Calculated properties

With r2SCAN+rVV10, we obtain for BaH2SI2 (space group Pnma) a formation enthalpy of -1.14 eV/atom.
Calculations on B2 BeCu with r2SCAN+rVV10, from the optical spectrum yield an intraband plasma frequency of 9.75 eV.
Calculations on ZnBaRaN2 (space group P4/mmm) with r2SCAN+rVV10 yield a modulus of rigidity of 23 GPa and a modulus of elasticity of 62 GPa.
With r2SCAN+D4, we obtain for Hg3Br2 (space group C2/m) a ρ of 8.29 g/cm³ and a signed distance to the hull of all other phases (positive above) of 20 meV per atom.